First-principles data

crystal, symmetry, system, method, remark, result, experiment
Be2SnGeP4, I-4, (112) surface, r2SCAN meta-GGA, may be polar, γ_surf 1.12 J/m², -
orthorhombic Ba2SiO4, -, (001)-oriented surface, r2SCAN meta-GGA, -, γ_surf 0.65 J/m², -
tetragonal CuHfSi2, No. 129, -, the RPA on the volume (on r2SCAN's orbitals), -, RPA atomic volume 15.08 Å^3/atom, -
Nb3O, R-3c, (20-25) surface, r2SCAN meta-GGA, -, γ_surf 2.09 J/m², -
Ti3Ta2B6, Cmmm, -, r2SCAN meta-GGA, -, density 8.41 g/cc; decomposition energy ΔEd (compound minus competing phases) 11 meV/atom; cohesive energy Ec 7.03 eV per atom; DOS at the Fermi level 0.30 per eV per atom, -
CoAsS, Pmn21, -, HSE06 hybrid DFT, -, calculated band gap 0.82 eV, "CoAsS (cobaltite, Pca21): band gap 0.6 eV (298 K)"
Ni2SbTe, P-6m2, -, DFT (PBEsol), -, shear modulus G 49 GPa; E 130 GPa, -
cubic Cr22WC6, No. 225, -, r2SCAN meta-GGA, -, volume per atom 10.6 Å^3/atom, -
rhombohedral Ga2Se3, No. 167, (10-17)-oriented surface, r2SCAN meta-GGA, -, γ_surf 0.11 J/m², -
BaMg2S3, Immm, -, r2SCAN meta-GGA, -, volume per atom 23.3 Å^3/atom, -
orthorhombic Fe11VY, No. 44, (001)-oriented surface, r2SCAN meta-GGA, -, γ_surf 2.24 J/m², -
orthorhombic SbAsS3, No. 62, -, r2SCAN+rVV10, -, density 4.17 g/cc; decomposition energy ΔEd (compound minus competing phases) 34 meV/atom; cohesive energy Ec 3.23 eV per atom, "SbAsS3 (getchellite, P21/c): density 3.92 g/cm³"
tetragonal CoFe8, No. 139, -, r2SCAN meta-GGA, -, formation energy -0.06 eV per atom, -
VNiAl, P4mm, -, r2SCAN meta-GGA, -, B0 167 GPa, -
TlScSe2, R-3m, -, HSE06 hybrid DFT, -, calculated band gap 1.02 eV, -
orthorhombic ZnHg2TeSe2, No. 36, (310)-oriented surface, r2SCAN+rVV10, -, γ_surf 0.32 J/m², -